- Ni4Ti3 (R-3), +2.25% [11-20]/[1-100] shear strain: r2SCAN meta-GGA ⟨d_NN⟩ 2.430 Å, minimum distance from Ti to its nearest neighbors 2.420 Å, longest Ti–X distance (X = first-shell neighbor) 2.916 Å
- Pb2W (P6422), lattice parameters set to WSn2 values: DFT (PBE) ⟨d_NN⟩ 2.921 Å, mean bond length between the Pb site and its 10 nearest neighbours 2.991 Å
- beta-tungsten diphosphide, biaxially strained by +2.4% in the (001) plane, cell otherwise fixed: DFT (PBE) ⟨d_NN⟩ 2.307 Å, minimum distance from W to its nearest neighbors 2.534 Å, longest W–X distance (X = first-shell neighbor) 2.573 Å
- VTiBa2S6 (P-3m1), biaxially strained by +2% in the (0001) plane, cell otherwise fixed: DFT (PBE) ⟨d_NN⟩ 2.601 Å, minimum distance from Ba to its nearest neighbors 3.419 Å, longest Ba–X distance (X = first-shell neighbor) 3.561 Å
- Al3As2Sb (P3m1), lattice parameters set to Ga3As2Sb values: DFT (PBE) ⟨d_NN⟩ 2.519 Å, mean bond length between the Al site and its 4 nearest neighbours 2.562 Å
- CuAu-ordered InGaP2 (P-4m2), +3% biaxial strain in the (001) plane, other dimensions held: DFT (PBE) ⟨d_NN⟩ 2.500 Å, minimum distance from Ga to its nearest neighbors 2.468 Å, longest Ga–X distance (X = first-shell neighbor) 2.468 Å
- MgZnGe2O6 (Cm), on the lattice of MgZnSi2O6: DFT (PBEsol) ⟨d_NN⟩ 1.775 Å, mean bond length between the Ge site and its 4 nearest neighbours 1.754 Å
- Ga2SeTe2, 2D slab, lattice parameters set to Sc2SeTe2 values: DFT (PBEsol) ⟨d_NN⟩ 2.736 Å, thickness t measured between outermost atomic centres 6.313 Å, mean bond length between the Ga site and its 6 nearest neighbours 2.769 Å
- indium monoselenide (Pnnm), lattice parameters set to InS values: DFT (PBEsol) ⟨d_NN⟩ 2.592 Å, mean bond length between the Se site and its 3 nearest neighbours 2.655 Å
- V3NbSi3Ge (Pm), lattice parameters set to NbTi3Si3Ge values: DFT (PBEsol) ⟨d_NN⟩ 2.523 Å, mean bond length between the V site and its 12 nearest neighbours 2.787 Å
- CdTeMoO6, 2D slab, biaxial strain ε_∥ = +0.5%: DFT-LDA ⟨d_NN⟩ 1.843 Å, thickness t measured between outermost atomic centres 7.590 Å, minimum distance from Mo to its nearest neighbors 1.686 Å, longest Mo–X distance (X = first-shell neighbor) 1.845 Å
- L12 Fe3Ge, lattice parameters set to Fe3Si values: DFT (PBE) ⟨d_NN⟩ 2.529 Å, mean bond length between the Ge site and its 12 nearest neighbours 2.529 Å
- GeSn3O4, 2D slab: DFT (PBEsol) ⟨d_NN⟩ 2.135 Å, thickness t measured between outermost atomic centres 2.400 Å, cell length a 5.278 Å, mean bond length between the Ge site and its 4 nearest neighbours 2.080 Å
- Zn2HgCd5Se8 (P3m1), [0001] axis strained by +2%, remaining dimensions unchanged: DFT (PBE) ⟨d_NN⟩ 2.636 Å, minimum distance from Cd to its nearest neighbors 2.678 Å, longest Cd–X distance (X = first-shell neighbor) 2.716 Å
- Si2GeSn (R3m), +1.5% shear strain between [11-20] and [0001]: DFT (PBEsol) ⟨d_NN⟩ 2.448 Å, minimum distance from Si to its nearest neighbors 2.397 Å, longest Si–X distance (X = first-shell neighbor) 2.594 Å
- moissanite-6H (silicon carbide), +1.8% [11-20]/[0001] shear strain: DFT (PBE) ⟨d_NN⟩ 1.890 Å, minimum distance from Si to its nearest neighbors 1.889 Å, longest Si–X distance (X = first-shell neighbor) 1.903 Å
- BiNbLi2O6 (R3), [1-100] axis strained by -2.4%, remaining dimensions unchanged: DFT (PBEsol) ⟨d_NN⟩ 2.000 Å, minimum distance from Bi to its nearest neighbors 2.055 Å, longest Bi–X distance (X = first-shell neighbor) 2.210 Å
- indium monosulfide (R3m), lattice parameters set to InSe values: PBE+D3(BJ) ⟨d_NN⟩ 2.580 Å, mean bond length between the S site and its 3 nearest neighbours 2.580 Å
- AlInCdTe4, 2D slab: DFT (PBE) ⟨d_NN⟩ 2.752 Å, thickness t measured between outermost atomic centres 10.94 Å, cell length a 4.403 Å, average distance from the Te site to the atoms in its nearest-neighbour shell 2.840 Å
- silicon dioxide (Cc), [010] axis strained by +3%, remaining dimensions unchanged: DFT (PBE) ⟨d_NN⟩ 1.622 Å, minimum distance from O to its nearest neighbors 1.619 Å, longest O–X distance (X = first-shell neighbor) 1.630 Å
- RuTiBa2O6 (Fm-3m), +1.5% [110]/[001] shear strain: DFT (PBE) ⟨d_NN⟩ 2.169 Å, minimum distance from Ba to its nearest neighbors 2.830 Å, longest Ba–X distance (X = first-shell neighbor) 2.860 Å
- VNb2WO8 (Pm), [100] axis strained by +3%, remaining dimensions unchanged: DFT (PBEsol) ⟨d_NN⟩ 1.990 Å, minimum distance from O to its nearest neighbors 1.914 Å, longest O–X distance (X = first-shell neighbor) 2.089 Å
- NiRuGe2 (P4/mmm), +1.8% [110]/[001] shear strain: DFT (PBEsol) ⟨d_NN⟩ 2.523 Å, minimum distance from Ge to its nearest neighbors 2.501 Å, longest Ge–X distance (X = first-shell neighbor) 3.009 Å
- GaSbO4 (P3121), on the lattice of GaAsO4: DFT (PBE) ⟨d_NN⟩ 1.859 Å, mean bond length between the Sb site and its 4 nearest neighbours 1.901 Å